At the ωB97M-V//ωB97X-D3(BJ) level, gaseous Co(OMe) (name: methoxocobalt) (remark: a ground state's spin is unsure; spin-contaminated) shows an electronic energy difference E(quintet) − E(triplet) of 0.31 eV.

At the RPBE//r2SCAN+rVV10 level, the reaction BH2* → BH* + H* (decomposition of an adsorbed fragment; the group's H moves to a surface Si atom that is three or more bonds from its site, and its B atom bonds to a surface Si atom that is two bonds from its site) at the two atoms of one dimer (Si-BH2 and Si-H) on otherwise clean Si(001)-2×1 under −1.5% in-plane strain (2.29 nm² simulation cell) (remark: r2SCAN+rVV10 missed its lab check on barriers; a lower path may exist; a state with two lone dangling bonds may have a lower, spin-polarized form; the surface rearranged as it relaxed) shows an activation barrier relative to the start of the reaction pathway of 1.78 eV and a reverse barrier height Eb,rev of 1.99 eV.

According to HSE06 on r2SCAN geometries, Cl-doped β-Ga2O3 (C2/m, 2.78% of O sites substituted, 1.6×10²¹ cm⁻³) (charge-neutral periodic doping, site bonded to 3 gallium atoms (1 tetrahedral), cell fixed to the undoped r2SCAN lattice, dopant site symmetry m, no spin-orbit interaction) (remark: this method missed its lab check) has a Fermi energy referenced to the VBM of 5.415 eV, an increase in the optical absorption threshold energy of 1.290 eV, an optical effective mass of electrons m*_opt of 0.453 m0 and a ħω_p of 2.20 eV.

According to r2SCAN on r2SCAN+rVV10 geometries, a surface Hf atom (bonded to 3 O and 4 F, and to Cl of the adsorbate; 1.8 Å below the adsorbate-free surface's top heavy atom) beside intact adsorbed HfCl4 on F-terminated m-HfO2(-111) (18.3 F nm⁻²) (adsorbate coverage of 0.76 per nm²) (remark: the surface is metastable, as it has a lower form; partly dissociated, with a bond stretched by over 18%; a bond of the surface opens) has an atoms-in-molecules (AIM) charge on Hf in the ground state of 2.70 e.

According to r2SCAN + T-matrix and Boltzmann transport, the point defect Ge_Zn in wurtzite ZnO (q = +2, defect density 1×10²⁰ cm⁻³, without phonon-carrier scattering, orientational average) (remark: this method missed its lab check on dopants that give free carriers; the defect's scattering is probably a little low) has a κ_lat(200 K) of 57.6 W/mK, a κ_lat(400 K) of 27.3 W/mK and a κ_lat(600 K) of 17.4 W/mK.

According to rev-vdW-DF2, ZnEt2 adsorbed on bare β-Mo2N(001) (not dissociated, surface concentration 0.69E14 cm-2) (remark: the surface is metastable, as it has a lower form; at best metastable, as a reacted form is lower in r2SCAN+rVV10) has a shortest interfacial Zn-Mo bond, adsorbate Zn to substrate Mo of 2.64 angstrom.

According to PBE0-D3(BJ)/SMD//B3LYP-D4, the aqueous cleavage of the Ge-O bond of GeCl3-OGeH3 (a cluster model of GeO2) by F⁻ (3 further explicit waters, etchant at 1 mol/L, associative path) (remark: this method missed its lab check) has a ΔG of the reactant complex vs. separated reactants (25 °C) of 41.9 kJ mol⁻¹, a ΔG for forming the first intermediate, an adduct, from the separate reactants at 25 °C of 0.7 kJ mol⁻¹, a Gibbs energy of the Ge–O bond-forming transition state (TS2) at 25 °C measured from the reactants at infinite separation of 18.8 kJ mol⁻¹, a relative Gibbs energy of the adduct INT2 (25 °C, separated reactants as zero) of 6.4 kJ mol⁻¹, a Gibbs free energy of TS3 (3 H transfers) relative to the separated reactants at 25 °C of 21.0 kJ mol⁻¹ and a ΔG(separated reactants → adduct IM3) at 25 °C of 3.4 kJ mol⁻¹.

According to RPBE, the Σ5 (001) twist grain boundary in rock-salt TiN (remark: not checked against measurements) has a grain-boundary energy, γGB of 1.972 J/m^2.

According to r2SCAN-D4//ωB97X-D3(BJ), the reaction MoH(CO)3(g) + e⁻ → MoH(CO)2(g) + CO⁺(g) + 2e⁻ (remark: not checked against measurements) has a thermochemical threshold Eth(0 K) of 15.57 eV.

According to r2SCAN+rVV10, a shorted capacitor of polar (Pca21) Hf0.5Zr0.5O2 (001) between Ti-ended TiN(111) electrodes (8 cation planes thick, ordered alloy, at -1% biaxial strain, rock-salt TiN strained to fit the film, abrupt single-domain model, polarization counted from cubic fluorite, at the interface that the polarization points away from) (remark: not checked against measurements) has a N_contacts/A for Hf(film)–Ti(electrode) of 14.2 per nm², a min. contact length (film Hf to electrode Ti) of 2.93 angstrom and a ⟨d⟩ of Hf(film)–Ti(electrode) contacts of 3.46 angstrom.

At the r2SCAN + SOC + Boltzmann transport with a constant relaxation time level, Y5Si3H (P63/mcm) (r2SCAN structure) (remark: the same calculation in r2SCAN missed its lab check on Hall coefficients for a constant mean free path; a lower, magnetic state may exist; the mean Hall coefficient's sign depends on the scattering that is assumed; so anisotropic that a polycrystal's value can lie far from the mean) shows an initial slope dρ_H/dB of the ordinary Hall resistivity for B ∥ a at 295 K (negative if electron-like) of -13.6 ×10⁻¹⁰ m³/C, an ordinary part of the weak-field Hall coefficient at 295 K for H//c (RH < 0 if electron-like) of 24.7 ×10⁻¹⁰ m³/C and a direction-averaged ordinary low-field Hall coefficient RH at 295 K (negative for electrons) of -0.861 ×10⁻¹⁰ m³/C.

According to optB88-vdW//rev-vdW-DF2, the reaction Rh(acac)(CO)2* → Rh(CO)2* + acac* on Rh(111) precovered with 5.1 O per nm² (1.57 nm² cell, acac: acetylacetonate) (remark: the same calculation in rev-vdW-DF2 missed its lab check on clean surfaces' barriers; the barrier may be too high, as the path starts above the reactants' lowest state) has an Ea from the adsorbed reactant of 1.39 eV, a TS energy vs. gas-phase reactant of -1.24 eV and a change in apparent activation energy relative to the clean surface, both measured from the gas phase of 1.04 eV.